Calculated properties

[HSEsol] Pb8Zr7TcO24 (space group R3): formation energy = -2.45 eV per atom
[r2SCAN] Mg2FeTi3N6 (space group P2/m): largest atomic moment = 3.55 μB, magnetisation = 0.00 T, size of the spin polarisation at Fermi level = 0.00 %, lead of parallel spins over the best other order = -50 meV per magnetic atom
[LDA] AgAl4O7 (space group C2/m), compare: mixture: calculated band gap in LDA = 0.44 eV
[HSE06] HgBe4Te5 (space group I-4m2): calculated band gap = 1.91 eV
[r2SCAN] manganese disilicide (space group P4/mmm): net magnetic moment = 0.00 μB per atom
[r2SCAN] Sc7Ga(AsO4)8 (space group Cmm2), spin polarization neglected: volume = 11.4 Å³ per atom
[r2SCAN+U, with faces that a learned potential relaxed and DFT didn't] K3Mo4O12 (space group R-3): formation energy of a 5 nm particle, from slabs that a learned potential relaxed and DFT didn't = -2.059 eV per atom
[r2SCAN] NaCu6Ta8O24 (space group Pm-3): density = 8.51 g/cm³, energy above competing phases = 48 meV/atom, cohesive energy = 6.41 eV/atom, states at Fermi level = 0.30 per eV per atom
[r2SCAN] HfCu4Al8 (space group I4/mmm): volume = 14.4 Å³ per atom
[r2SCAN] Fe3GaB4 (space group Pmmm): volume = 8.6 Å³ per atom
[HSE06] Cs3K(SO4)Te (space group P2_1/m): volume = 28.6 Å³ per atom
[r2SCAN] Ca2Gd4Al7Si3O23N (space group C2): formation energy = -3.33 eV per atom